DFT results

TiPtSi in Pnma, +1% biaxial strain in the (010) plane / PBEsol / volume: 14.7 Å³/atom
PdNiGaAg in Cm / SevenNet-l3i5 (machine-learned potential) (remark: without LO-TO splitting) / highest zone-center phonon frequency: 226 cm-1
Ta3VO10 in Pm, at 5 GPa / r²SCAN / hole mass (harmonic mean over directions): 2.554 m_e
LiFe6Ge3Si in R3m, -3.6% uniaxial strain along [0001] / revTPSS / net magnetic moment: 1.00 μB/atom
BaSnTi2O6 in P4/mmm / r²SCAN (remark: doubtful: it includes the strain energy of another functional's geometry) / formation energy: -2.90 eV/atom
BiPO4 in Cmmm / PBE / computed band gap: 0.00 eV; vs measured: BiPO4 (phase not stated): band gap 4.2 eV (approximate value)
In3GaAlAs5 in R3m / PBEsol / volume: 26.0 Å³/atom
Ta2NbC3 in Immm, +5.4% shear strain between [100] and [010] / WC / density of states within about 0.2 eV of the Fermi level: 0.323 states/eV per atom